Calculated properties

Task: estimate the r²SCAN+rVV10 on r²SCAN geometries result for cleavage along a (100) plane doped with Mo at Cu sites in copper (space group #225) (Γ_Mo = 3.92 nm⁻² (1 per 4 primitive 2D cells), cell charge q = 0, cleaved between atomic planes spaced by 1.79 Å) (remark: not checked against measurements).
Answer: change in the rigid work of separation per Mo atom (from the pure crystal's) 0.45 eV, peak traction (in rigid separation, estimated at r2SCAN's peak opening) 26.9 GPa and relative change in the peak traction (from the pure crystal's, estimated at r2SCAN's peak opening) 6.4 %